## SnB2O3F2 [P31m, #157], substitutional Be on the B site (Be_B)
r2SCAN+rVV10 with HSE06 band edges results
remark: further charges may be stable
transition level above valence band (0/-1): 1.40 eV
transition level below conduction band (0/-1): 4.41 eV

## Sc2O3 [Ia-3], Zn migration by the interstitial mechanism, bixbyite, charge 0
DFT-HSE06 results
migration barrier (in all three dimensions): 0.82 eV

## orthorhombic Ru2Si3(100) slab, Si-terminated, with Si and Ru beneath and, on the other side, Si-terminated, with 2 Ru beneath
DFT-r2SCAN results
mean surface energy: 2.40 J/m²
mean tensile surface stress averaged over directions: 2.4 N/m

## zinc-blende BAs, Co diffusing interstitially, charge state 0, unpaired electrons: 1
DFT-HSE06 results
remark: this method missed its lab check
migration barrier (in all three dimensions): 1.39 eV